Calculated properties

compound	case	functional	remark	result
Co/Si-terminated (100) face of CoSi exposed in turn to Co(acac)2, SiH<sub>4</sub> and H<sub>2</sub> during thermal ALD of CoSi	doses: 10 Pa for 2 s then 100 Pa for 10 s then 100 Pa for 10 s, with 5 s purges, acac: acetylacetonate	a mean-field microkinetic model on RPBE//rev-vdW-DF2 (worse than guessing on published processes)	this model missed its lab check; growth from the precursor alone may be false; the model has no sink for the precursor's carbon, so any that stays limits growth; no growth of CoSi; that may be false, as this functional puts deposition too far uphill	net Co loading per cycle at T = 400 °C 0.00 atoms/nm²; net Si loading per cycle at T = 400 °C 0.00 atoms/nm²
thermal ALD of CoSi2 on Si-terminated CoSi2(111) from Co(tmeda)Cl2, then SiCl4, then H2	doses: 10 Pa for 2 s then 100 Pa for 10 s then 100 Pa for 10 s, with 5 s purges, tmeda: tetramethylethylenediamine	a mean-field microkinetic model on rev-vdW-DF2 (worse than guessing on published processes)	this model missed its lab check; growth from the precursor alone may be false; the precursor already loosens a ligand as it lands; the model has no sink for the precursor's carbon, so any that stays limits growth; some by-products' volatility is assumed; saturation is unsure, as dense layers rebuild the surface; self-limited growth, off the film's composition	net Co loading per cycle at T = 200 °C 2.5 atoms/nm²; net Si loading per cycle at T = 200 °C 0.00 atoms/nm²; net Co loading per cycle at T = 300 °C 4.3 atoms/nm²; net Si loading per cycle at T = 300 °C 0.00 atoms/nm²; net Co loading per cycle at T = 400 °C 4.4 atoms/nm²; net Si loading per cycle at T = 400 °C 0.00 atoms/nm²